| Crystal | Symmetry | System | Theory | Result | measured |
|---|---|---|---|---|---|
| As3PTeS4 | P-1 | - | r2SCAN+D4 | theoretical smallest direct band-gap energy E_g,dir 1.64 eV | - |
| La(SeO4)Br | C2/m | - | HSE06 | theoretical smallest direct band-gap energy E_g,dir 3.81 eV | - |
| CsAgCl2 | Cmcm | - | PBE | theoretical smallest direct band-gap energy E_g,dir 2.63 eV | - |
| ilmenite-type NiTiO3 | - | - | HSE06 | theoretical smallest direct band-gap energy E_g,dir 4.21 eV | - |
| Bi2MgTe4 | P3m1 | - | r2SCAN+rVV10 | theoretical smallest direct band-gap energy E_g,dir 0.34 eV | - |
| HfB2O5 | P4/nbm | - | r2SCAN | theoretical smallest direct band-gap energy E_g,dir 5.50 eV | - |
| OsPS | P2_1/c | - | HSE06 | theoretical smallest direct band-gap energy E_g,dir 2.51 eV | - |
| alpha-quartz GeO2 | P3121 | no spin | r2SCAN | theoretical smallest direct band-gap energy E_g,dir 4.13 eV | GeO2 (hexagonal, quartz type, P3121): band gap = 6.6 eV |
| ZnMn2O3 | P-4m2 | - | r2SCAN | theoretical smallest direct band-gap energy E_g,dir 0.52 eV | - |
| NaBeN | P6_3/mmc | - | HSE06 | theoretical smallest direct band-gap energy E_g,dir 2.34 eV | - |
| Cu2Cr4TeSe5Cl2 | P2_1 | - | r2SCAN | theoretical smallest direct band-gap energy E_g,dir 0.63 eV | - |
| Ba2MgP2 | Cmc2_1 | - | HSE06 | theoretical smallest direct band-gap energy E_g,dir 1.81 eV; ρ 3.94 g/cm³; E_hull (compound itself excluded from the hull) -31 meV atom⁻¹ | - |
| TiOsIrGa | F-43m | - | r2SCAN | theoretical smallest direct band-gap energy E_g,dir 0.40 eV | - |
| PtS2Br6 | P-1 | - | HSE06 | theoretical smallest direct band-gap energy E_g,dir 2.35 eV | - |
| Sc2Se3 | C2/m | - | r2SCAN+rVV10 | theoretical smallest direct band-gap energy E_g,dir 1.59 eV | Sc2Se3 (Fddd): band gap = 2.13 eV |
| Ba2CoSe4 | P2/m | - | r2SCAN+rVV10 | theoretical smallest direct band-gap energy E_g,dir 0.51 eV | - |
| BaSiOTeSe | P212121 | - | HSE06+D3 | theoretical smallest direct band-gap energy E_g,dir 3.39 eV; ρ 4.98 g/cm³; E_hull (compound itself excluded from the hull) 58 meV atom⁻¹ | - |
| KGe2V3O9 | Cmcm | - | r2SCAN+U | theoretical smallest direct band-gap energy E_g,dir 1.45 eV | - |
| α-CdSO4 | - | - | r2SCANh | theoretical smallest direct band-gap energy E_g,dir 5.35 eV; ρ 4.74 g/cm³; E_hull (compound itself excluded from the hull) -94 meV atom⁻¹ | density = 4.691 g/cm³ (orthorhombic) |
| TlHg2AuO4 | I4/m | - | HSE06 | theoretical smallest direct band-gap energy E_g,dir 2.71 eV | - |
| Na2ZnSn5 | I-42d | - | PBE | theoretical smallest direct band-gap energy E_g,dir 0.47 eV | - |
| RaBaPbO4 | P4/mmm | - | HSE06 | theoretical smallest direct band-gap energy E_g,dir 2.77 eV | - |
| Ba2PtH6 | Cmce | - | r2SCAN | theoretical smallest direct band-gap energy E_g,dir 2.13 eV | - |
| Rb2TlGaF6 | Fm-3m | - | HSE06 | theoretical smallest direct band-gap energy E_g,dir 6.15 eV | - |